Within MACE-MPA-0 (machine-learned potential), Pb2LaNbO6 (Pmm2) is found to have a volume of 18.2 Å³ per atom. The (11-20) surface of Li2TaSbO6 (R-3) (5.2 Å film) was studied in MACE-MPA-0 (machine-learned potential), where its surface energy equals 0.85 J/m².